Simulation summary

With DFT (r2SCAN), we obtain for PdCu4Ga4 (No. 139) a states at the Fermi level of 0.25 per eV per atom.

Calculations on Y2TaIr3 (No. 194) with DFT (r2SCAN) yield a volume of 18.7 Å³ per atom.

Calculations on Ho2(CO3)3 (No. 199) with hybrid DFT (HSE06) (remark: 4f levels left out) yield a calculated band gap of 7.81 eV.

With r2SCAN+rVV10, we obtain for SrCaTeSe (R3m) a mean Bader basin volume (Sr) of 19.7 Å³, a mean Bader basin volume (Ca) of 14.6 Å³, a mean Bader basin volume (Te) of 48.7 Å³ and a mean Bader basin volume (Se) of 41.5 Å³.

With DFT (r2SCAN), we obtain for Ni3Rh3Zn (No. 148) a mean Bader basin volume (Ni) of 10.9 Å³, a mean Bader basin volume (Rh) of 14.6 Å³ and a mean Bader basin volume (Zn) of 10.6 Å³.

With DFT (r2SCAN), we obtain for Sc2CoNi2 (No. 71) a nearest neighbours (Co–Ni) of 2.36 Å and a nearest neighbours (Sc–Ni) of 2.67 Å.

Calculations on TlAg3ZrSe4 (P-43m) with r2SCAN+rVV10 yield a formation energy of -0.58 eV per atom.

Calculations on Ba6Au2As (Pnnm) with DFT (r2SCAN) yield a plasma frequency of 1.45 eV, a rms Fermi velocity of 2.22 ×10⁵ m/s, a resistivity times mean free path of 57.0 ×10⁻¹⁶ Ω m², a lowest plasma frequency of 1.23 eV, a highest plasma frequency of 1.72 eV and a resistivity times mean free path along best axis of 44.2 ×10⁻¹⁶ Ω m².

Calculations on LaMgGe (P4/nmm) with DFT (r2SCAN) yield a colour CIELAB (L*) of 77, a colour CIELAB (a*) of 2, a colour CIELAB (b*) of -2 and a colour CIELAB (C*) of 3.

With DFT (r2SCAN), we obtain for Zr2Ru5B2P (No. 127) a mean interband ε2 from 800 to 2500 nm of 14.

Calculations on Ti(HPO4)2·H2O (P21/c) with r2SCAN+rVV10 yield a formation energy of -2.12 eV per atom.

With r2SCAN+rVV10, we obtain for LiInSnSe4 (No. 82) a hole mass (in the ab plane) of 1.2 m_e and a hole mass (along c) of 1.1 m_e.

With DFT (r2SCAN), we obtain for Ir2ZrGa (No. 139) an electrons per atom (filled shells, Ir 5d) of 8.0, a band centre from the Fermi level (filled shells, Ir 5d) of -3.01 eV, an electrons per atom (filled shells, Zr 4d) of 3.0, a band centre from the Fermi level (filled shells, Zr 4d) of -3.45 eV, an electrons per atom (filled shells, Ga 4s) of 1.2 and a band centre from the Fermi level (filled shells, Ga 4s) of -7.54 eV.

Calculations on C4H5DyN2O7S (No. 14) with hybrid DFT (HSE06) (remark: 4f levels left out) yield a calculated least direct gap of 4.82 eV.

Calculations on Rb2SmYSe4 (P2/m) with r2SCAN+rVV10 yield an electron effective mass of 0.55 electron masses.

Calculations on HoPtSn (No. 189) with DFT (r2SCAN) yield a states at the Fermi level per eV per atom of its element (Ho 5d) of 0.35, a states at the Fermi level per eV per atom of its element (Pt 5d) of 0.14, a states at the Fermi level per eV per atom of its element (Sn 5s) of 0.026 and a states at the Fermi level per eV per atom of its element (Sn 5p) of 0.17.